Simulation summary

- 4H-silicon carbide, Ti_Si-C_i pair, 4H polytype, charge -1, spin 1/2, on the quasi-cubic site of Si, about Cs symmetry, nucleus: Ti with 5 C at 1.91 to 2.09 Å, part of the defect, 1.91 Å from the atom with the most spin: DD-PBE0 on HSE06 geometries net spin within the atom's Voronoi cell 0.141 electrons
- o-hafnium oxide (space group Pca2_1, no. 29), Sr_Hf-Y_Hf pair, charge 0, spin 1/2, about C1 symmetry, nucleus: Hf with 7 O at 2.02 to 2.25 Å, 4.39 Å from the atom with the most spin: DD-PBE0 on HSE06 geometries (remark: a lower, rearranged state exists; the electron may be partly the host's own) net spin within the atom's Voronoi cell 0.002 electrons